DFT results

crystal & symmetry & system & theory & remark & result \\
\hline
bcc Nb & - & N in an interstitial position, ground-state configuration along the migration path & RPBE & the same calculation in PBEsol missed its lab check & lowest principal elastic dipole moment (positive sign: defect expands the lattice) 5.3 eV; intermediate eigenvalue of the elastic dipole tensor (positive for lattice expansion) 5.3 eV; largest principal value of the elastic dipole tensor (positive for lattice expansion) 12.6 eV \\
gas-phase dissociative electron attachment e⁻ + Ta(NtBu)(NH2)3 → Ta(NtBu)(NH2)2 + NH2⁻ & - & - & ωB97M-V//ωB97X-D3(BJ) & not checked against measurements & thermodynamic threshold (T = 0 K) 3.76 eV \\
the reactant complex of the gas-phase abstraction Pt(CH3)2(CO)2 + H → Pt(CH2)(CH3)(CO)2 + H2 & - & doublet & PW6B95-D3(BJ)//ωB97X-D3(BJ) & not checked against measurements & enthalpy minus the summed enthalpies of the isolated reactants, all at 298 K 0.2 kJ/mol \\
pristine Mo(110) & - & reaction Hf(NMe2)4 → Hf(NMe2)3* + NMe2* (Hf(NMe2)4 = tetrakis(dimethylamido)hafnium), cell footprint 1.12 nm² & r2SCAN+rVV10 & - & d$_{TS}$(Hf–N) of the bond cleaved in the reaction 2.89 Å; lower bound on ν$_{imag}$ of the transition state 40 cm⁻¹ \\
pair of neutral Cl and Lu atoms in vacuum & - & lowest-lying state found, classical elastic scattering, repulsive part of the interaction, Cl initially at rest, vs. Lu lab kinetic energy & scalar-relativistic r2SCAN & not checked against measurements & nuclear stopping cross-section S$_n$(E) at E = 594 eV 684 eV Å²; nuclear stopping cross-section S$_n$(E) at E = 1781 eV 1260 eV Å²; nuclear stopping cross-section S$_n$(E) at E = 5936 eV 2210 eV Å²; nuclear stopping cross-section S$_n$(E) at E = 17807 eV 3430 eV Å² \\
amorphous InGaZnO4 of low density (5.24 g/cm³) & - & O atom (bonded to 1 In, 2 Ga and 1 Zn at 1.93 to 2.19 Å), defect-free, quenched sample 1 & r2SCAN with semicore states & such values missed their lab check; a learned potential made the glass & ¹⁷O quadrupolar coupling constant C_Q -1.77 MHz \\
Ru(tmm)(CO)2 adsorbed on Ru/Si-terminated CsCl-type RuSi(110) & - & tmm: trimethylenemethane & RPBE//rev-vdW-DF2 & the same calculation in rev-vdW-DF2 missed its lab check & formation energy referenced to solid Ru and gas-phase CH$_4$, H$_2$O and H$_2$ 8.57 eV \\
Si-terminated PtSi(011) bearing a PF$_3$ adlayer (axes b < a < c) & - & 1.58 nm² of surface per periodic cell & RPBE//rev-vdW-DF2 & not checked against measurements & average adsorption energy per adsorbate at a coverage of 0.6 nm⁻² (negative if bound) 0.21 eV; average adsorption energy per adsorbate at a coverage of 5.1 nm⁻² (negative if bound) 0.12 eV \\
a-HfO$_2$ with a surface OH coverage of 6.7 per nm² & - & bis(ethylcyclopentadienyl)ruthenium adsorbed on a full inhibitor layer of acetic acid (bound by AcOH + OH* → C2H3O2* + H2O; 6.7 per nm²), cell footprint 1.19 nm² & ωB97M-V//r2SCAN+rVV10 & not checked against measurements; one patch of a glass that a learned potential made & molecular adsorption energy (negative if bound) -0.87 eV \\
decomposition of surface-bound P2 to 2 surface-bound phosphorus atoms on the Ir(211) facet & - & - & harmonic transition-state theory on RPBE//rev-vdW-DF2 & a pose with a barely broken bond is lower & log10 k$_{fwd}$ (s⁻¹) at 200 °C 12.5; log10 k$_{fwd}$ (s⁻¹) at 300 °C 12.5; log10 k$_{fwd}$ (s⁻¹) at 400 °C 12.5 \\
amorphous oxide with a metal composition of In:Ga:Zn = 3:1:2 & - & In atom (neighbours O at 2.12, 2.12 and 2.16 Å; H at 2.25 Å; nearest metal In at 3.11 Å; 1.95 Å from the defect) with the most spin in its sphere at an O vacancy holding one H (charge 0; as H on metal; the missing O was bonded to 3 In; nearest metals In at 2.0 Å, In at 2.2 Å, In at 2.4 Å, Zn at 3.4 Å and Zn at 3.5 Å) & r2SCAN & a learned potential made the glass; it may ionize in a larger cell; this form is never the stable one in HSE06 & integrated s spin density within the atom's PAW sphere 0.209 electrons; p-orbital spin population in the atom's PAW sphere 0.073 electrons; d spin density integrated over the atom's PAW sphere -0.005 electrons \\
indium gallium oxide (amorphous, 1 In per 2 Ga) & - & Ga atom (neighbours O at 1.82, 1.87 and 1.90 Å; nearest metal Ga at 3.11 Å; 1.67 Å from the defect) with the most spin in its sphere at an O vacancy (charge +1; the missing O was bonded to 1 In and 2 Ga; nearest metals Ga at 1.7 Å, In at 2.1 Å, Ga at 2.5 Å, In at 3.1 Å and Ga at 3.6 Å) & r2SCAN & not checked against measurements; a learned potential made the glass; this method's Ga and In couplings were 30 to 70% too small in two measured radicals; the isotropic part lacks core polarization; this form is never the stable one in HSE06 & isotropic average Tr(A)/3 of the ⁶⁹Ga hyperfine tensor 1382 MHz; principal hyperfine parameter A$_{ii}$(⁶⁹Ga), smallest by absolute value 1323 MHz; principal ⁶⁹Ga hyperfine coupling constant of intermediate magnitude 1325 MHz; ⁶⁹Ga hyperfine coupling A$_{zz}$ (largest-magnitude principal value) 1497 MHz \\
AlCl_ads → Al_ads + Cl_ads on the (110) surface of tungsten & - & - & optB88-vdW//rev-vdW-DF2 & the same calculation in rev-vdW-DF2 missed its lab check; DFT didn't follow the whole path & activation energy from the adsorbed reactant 0.47 eV; transition-state energy referenced to the vapour-phase reactant -2.28 eV \\
a-Al$_2$O$_3$ with a surface OH coverage of 7.2 per nm² & - & reaction [C6H4N3]* + MoCl5 → Cl* + [C6H4N3]MoCl4 at a full inhibitor layer of benzotriazole (bound by benzotriazole + OH* → C6H4N3* + H2O; 3.6 per nm²), A = 1.11 nm², P = 10 Pa & transition-state theory on HSE06-D3(BJ)//r2SCAN+rVV10 & not checked against measurements; from a constrained structure, not a true saddle; one patch of a glass that a learned potential made; the slab has a lower form; with estimated vibrations & log10 of the net rate per site in s⁻¹ at 250 °C, ignoring competing reactions -20.2; log10 of the net rate per site in s⁻¹ at 400 °C, ignoring competing reactions -16.2; log10 of the net rate per site in s⁻¹ at 550 °C, ignoring competing reactions -13.7 \\
few-layer WSe$_2$ (N = 4, stacking order AbA BcB CbC BaB) & - & stacking sequence read from the bottom up, capital letters denote anions & LDA & not checked against measurements & lattice parameter fixed to that of the isolated monolayer 3.252 Å; ΔV (top vacuum − bottom vacuum) -132.4 mV; out-of-plane 2D polarisation (positive upwards) -1.172 pC/m \\
gas-phase reaction Hf(CH3O)(MeCp)2(CH3) + Si(NH2)4 → Hf(NHSi(NH2)3)(CH3O)(MeCp)2 + CH4 & - & second reactant: a molecular model of an amino group; surface modeled: silicon nitride & transition-state theory with Eckart tunneling on ωB97M-V//ωB97X-D3(BJ) & not checked against measurements & base-10 logarithm of the limiting high-pressure rate constant k$_∞$ in cm³ molecule⁻¹ s⁻¹ at 100 °C -26.8; base-10 logarithm of the limiting high-pressure rate constant k$_∞$ in cm³ molecule⁻¹ s⁻¹ at 200 °C -24.7; base-10 logarithm of the limiting high-pressure rate constant k$_∞$ in cm³ molecule⁻¹ s⁻¹ at 300 °C -23.2; base-10 logarithm of the limiting high-pressure rate constant k$_∞$ in cm³ molecule⁻¹ s⁻¹ at 400 °C -22.2 \\
Ru(0001)-p(2×2)-O (θ = 1/4, hcp sites) & - & surface O atom (bonded to 3 Ru, and to Al of the adsorbate; 0.1 Å above the adsorbate-free surface's top heavy atom) beside intact adsorbed AlCl3, surface coverage 0.99 nm⁻² & RPBE ΔSCF on r2SCAN+rVV10 geometries & its lab check passed, but had no case like this & E$_B$(O 1s) (E$_F$ = 0, calibrated to one experimental line) 530.81 eV \\
vicinal 4H-SiC(000$\bar{1}$) surface with bilayer steps and H termination & - & reaction SiH2Cl2(g) + H* → SiH2Cl* + HCl(g) (exchange with a surface group; the two bonds swap partners) at a surface Si atom at a step's edge, cell cross-section 2.62 nm² parallel to the surface & ωB97M-V//r2SCAN+rVV10 with a CCSD(T) cluster correction & not checked against measurements; a higher saddle may lie on the way & E$_a$ from the adsorbed state 2.86 eV; relative energy of the transition state (zero = separated reactants) 2.43 eV; E$_b$,rev referenced to the adsorbed products 1.79 eV; energetic span δE, max(E$_j$ − E$_i$) with state j after state i, desorption included 2.86 eV \\
dissociative electron ionisation of an isolated SbH$_2$Br molecule into SbHBr⁺, atomic hydrogen and 2 outgoing electrons & - & - & B2GP-PLYP-D3(BJ)//ωB97X-D3(BJ) & not checked against measurements & thermodynamic threshold (T = 0 K) 10.87 eV \\
elementary step HCN* + * → CH* + N* on tetragonal MoSi$_2$(112) with Si termination & - & - & harmonic transition-state theory on RPBE//rev-vdW-DF2 & the surface itself rearranges & log10 k$_{fwd}$ (s⁻¹) at 200 °C 2.5; log10 k$_{fwd}$ (s⁻¹) at 300 °C 4.4; log10 k$_{fwd}$ (s⁻¹) at 400 °C 5.7; base-10 logarithm of the per-site reverse rate constant in s⁻¹ at 300 °C and unit coverages -3.4; log10 of the reactive sticking coefficient at 300 °C -5.8 \\
CTa & Fm$\bar{3}$m & Li at the Ta position, rich limits from the elemental reference phases or the onset of spontaneous vacancy formation, neglecting secondary compound phases & RPBE on r2SCAN geometries & not checked against measurements; may not be converged with the cell's size & E$_{sol}$(Li), Ta-rich, μ_Li = E$_{bulk}$(Li) 0.48 eV; E$_{sol}$(Li), C-rich, μ_Li = E$_{bulk}$(Li) 0.07 eV \\
second TS of Si-N bond scission by H$_2$SO$_4$ in aqueous solution (Si(NHSiH$_3$)$_3$-NH$_2$ cluster model of silicon nitride) & - & 3 further explicit waters, etchant at 1 mol/L, its parts already together, associative path; at this point: 2 H transfers & B3LYP-D4/C-PCM & - & length of the Si–N bond to the leaving group 2.016 Å; imag. freq. (abs. value) 256 cm⁻¹ \\
amorphous SiO2 with 4.1 OH per nm² & - & reaction O-[C5H13O2Si]* + HfCp(NMe2)3 → O-Hf(C5H5)(NMe2)2* + [C5H13O2Si]NMe2 (HfCp(NMe2)3 = (cyclopentadienyl)tris(dimethylamido)hafnium) at a full inhibitor layer of trimethoxy(propyl)silane (bound by Si(nPr)(OMe)3 + H* → SiC5H13O2* + CH4O; 2.8 per nm²), less one molecule per cell,, 1.45 nm² cell & r2SCAN+rVV10 & not checked against measurements; an unconfirmed saddle; one patch of a glass that a learned potential made; the slab has a lower form & ΔE$_{TS}$ (vs. separated reactants) 1.57 eV; activation barrier relative to the adsorbed state 2.50 eV \\
gaseous Co(acac)(C4H6) & - & C4H6: butadiene, acac: acetylacetonato & ωB97M-V//PBE0-D3(BJ) & spin-contaminated; a ground state's spin is unsure & multiplicity of the most stable spin state 3 \\